Formula; Space group; Functional; Result
RbKSb2S4; C2; r2SCAN+rVV10; "elastic stiffness C44 0.9 GPa; elastic stiffness C55 16.3 GPa; elastic stiffness C66 12.3 GPa; elastic stiffness C15 -1.8 GPa; elastic stiffness C25 1.1 GPa; elastic stiffness C35 -5.1 GPa"
SrNi4B; P6/mmm; r²SCAN; "electric field gradient (EFG) V_zz at boron nuclei -0.42 ×10²¹ V/m²; η_Q(B) 0.00; absolute value of eQV_zz/h at the boron nucleus 0.414 MHz; highest pure quadrupole resonance frequency of boron 0.207 MHz"
RbPdInF6; C2; r²SCAN; energy separation between the two highest valence bands 0.56 eV
yttrium oxybromide (YOBr); P4/nmm; r2SCAN+rVV10 shifted to the HSE06 gap; "ordinary-ray index of refraction at a wavelength of 589 nm 2.05; refractive index for 589 nm light polarised parallel to the c-axis 1.95"
ZrMnGe; P-62m; r2SCAN+SOC; "MAE/V -0.45 MJ/m³; magnetocrystalline anisotropy energy -0.14 meV per magnetic atom; spin magnetization 0.65 T"
C11H9FN2O3; P-1; r2SCAN+rVV10; effective hole mass parallel to a 5.2 m₀
La3HfAs4; Cmmm; r2SCAN+rVV10; "elastic stiffness C11 148 GPa; elastic stiffness C12 28.5 GPa; elastic stiffness C13 78.6 GPa; elastic stiffness C22 202 GPa; elastic stiffness C23 25.4 GPa; elastic stiffness C33 147 GPa"
C15H17FeI2N2O3; P-1; r2SCAN+rVV10; "electric field gradient (EFG) V_zz at iron nuclei 3.06 ×10²¹ V/m²; η_Q(Fe) 0.77"
Ba5SiBi2; Pnma; HSE06; computed band-gap energy 0.86 eV
Y2CuGa2; P4/mbm; r²SCAN; Y magnetic moment 0.04 Bohr magnetons
NaTlUF6; P-31c; r2SCAN+U; "computed smallest direct gap 2.16 eV; bandgap calculated with spin–orbit coupling (SOC) 1.77 eV"
La6IrIn3; Pnnm; r²SCAN; total DOS at the Fermi energy calculated with SOC 0.72 per eV per atom
Sr2Cu3Ga5; P-4m2; r²SCAN; "real part of the dielectric function at 633 nm -10; imaginary relative permittivity (2nk) at 633 nm 22"
Rb2TlPa3Se8; Cm; r2SCAN+rVV10; "per-atom electron population of the occupied Pa(5f) states 1.7; E_F-referenced center of mass of the occupied Pa 5f partial DOS -1.50 eV; per-atom electron population of the occupied Se(4p) states 4.5; E_F-referenced center of mass of the occupied Se 4p partial DOS -2.91 eV"
La3MoO7; Cmcm; HSE06; magnitude of the largest Mo magnetic moment within atomic spheres 0.53 Bohr magnetons
Na2CrH2F8; C2/m; r2SCAN+U; "n-type DOS effective mass 20 m₀; conduction-band effective DOS at 300 K 2.2e+21 cm⁻³; energy offset of the next same-spin conduction band 2.47 eV; energy separation to the opposite-spin conduction band minimum 1.47 eV; effective mass of holes 16 m₀; DOS effective mass m*_DOS (holes) 12 m₀"